Simulation summary

We ran DFT-PBEsol on magnesium orthogermanate in Imma (at 12 GPa) and found that its total (electronic + ionic) dielectric constant is 7.9. We ran DFT-PBEsol on Sc2CS in I-42d (remark: doubtful) and found that its total (electronic + ionic) dielectric constant is 47.1. When zinc blende aluminium phosphide (under uniaxial strain of +2.4% in the [111] direction) is calculated with DFT-r2SCAN, the total (electronic + ionic) dielectric constant is 9.6. Experiment gives unstrained AlP (zincblende, F-43m) a static permittivity of 9.8. When GaPOS$_3$ in P1 is calculated with DFT-PBEsol, the total (electronic + ionic) dielectric constant is 7.9. We ran DFT-PBEsol on PbCO$_2$Cl in C2/m ((010)-plane biaxial strain: +1%) and found that its total (electronic + ionic) dielectric constant is 31.4. We ran r2SCAN+D4 on ZnMgTe$_2$ in P$\bar{4}$m2 ((001)-plane biaxial strain: -1.5%) and found that its total (electronic + ionic) dielectric constant is 8.7. We ran DFT-PBEsol on KLiO in Cmce (+2.25% shear strain between [100] and [010]) and found that its total (electronic + ionic) dielectric constant is 10.5. When CsBa2TaO5 in Immm is calculated with DFT-PBEsol (remark: doubtful: two programs disagree under PBEsol), the total (electronic + ionic) dielectric constant is 34.7. When NbTaIn$_2$O$_8$ in P2 (+1.5% biaxial strain in (010), no Poisson relaxation) is calculated with DFT-PBEsol, the total (electronic + ionic) dielectric constant is 21.2. We ran DFT-PBEsol on AgBa$_2$NaBr$_6$ in R3 (at 0.5 GPa) and found that its total (electronic + ionic) dielectric constant is 7.5. When Cd$_2$GeSiAs$_3$P in P1 is calculated with DFT-r2SCAN (remark: doubtful), the total (electronic + ionic) dielectric constant is 14.5. When SnCdNa$_2$S$_4$ in I$\bar{4}$ (under +2.25% shear between [110] and [001]) is calculated with DFT-PBEsol, the total (electronic + ionic) dielectric constant is 7.9. When Be4Se3S in Amm2 is calculated with DFT-PBEsol, the total (electronic + ionic) dielectric constant is 7.5. When Lu$_2$BaSe$_4$ in Fd$\bar{3}$m is calculated with r2SCAN+D3(BJ)-ATM, the total (electronic + ionic) dielectric constant is 12.5. When Cs$_2$SiCl$_5$I in I4mm is calculated with DFT-PBEsol, the total (electronic + ionic) dielectric constant is 6.9. We ran DFT-PBEsol on BiGaS3 in P21/m and found that its total (electronic + ionic) dielectric constant is 18.0. We ran DFT-PBEsol on RhKO$_2$ in P$\bar{3}$m1 and found that its total (electronic + ionic) dielectric constant is 10.7. We ran DFT-PBEsol on Al2GeTe in I-42d (+2.25% shear strain between [100] and [001]) (remark: doubtful) and found that its total (electronic + ionic) dielectric constant is 14.2. We ran DFT-PBEsol on AcLi$_2$BSe$_3$S in Cm and found that its total (electronic + ionic) dielectric constant is 12.0. We ran DFT-r2SCAN on chalcopyrite silver aluminum diselenide (under uniaxial strain of +1% in the [100] direction) and found that its total (electronic + ionic) dielectric constant is 8.5. When ScYLi$_2$SeS$_3$ in Pm is calculated with DFT-r2SCAN, the total (electronic + ionic) dielectric constant is 20.0. We ran DFT-r2SCAN on Ga$_2$BaSeSTe$_2$ in Ama2 and found that its total (electronic + ionic) dielectric constant is 10.7. We ran r2SCAN+D4 on hexagonal GaInO$_3$ (under uniaxial strain of -2.25% in the [11$\bar{2}$0] direction) and found that its total (electronic + ionic) dielectric constant is 11.5. We ran DFT-PBEsol on Na$_2$ClBr in R$\bar{3}$m and found that its total (electronic + ionic) dielectric constant is 6.3.